DFT results

Compound, Space group, Method, Remark, E_f [eV per atom], experimental value
PbSnAl₂Ti₁₂, P3m1, optB88-vdW, doubtful: it includes the strain energy of another functional's geometry, -0.19, -
MnLiNaI₃Br, P1, r2SCAN meta-GGA, -, -1.36, -
HgKSe, C2/m, rSCAN, doubtful: it includes the strain energy of another functional's geometry, -0.79, -
weberite-type Ag₂Te₂O₇, -, SevenNet-0 (machine-learned potential), -, -0.71, -
3R-WS₂, -, r2SCAN+D3(BJ), -, -0.98, "WS2 (hexagonal, P63/mmc): formation enthalpy = -0.8962 eV/atom (298 K)"
ordered ZrFe₄Si₀.₅Ge₁.₅, Amm2, MACE-MPA-0 (machine-learned potential), -, -0.34, -
VW8, I4/mmm, optB88-vdW, doubtful: it includes the strain energy of another functional's geometry, -0.04, -
Fe6Co2PdPtNi2, Cm, GAM, doubtful: it includes the strain energy of another functional's geometry, -0.01, -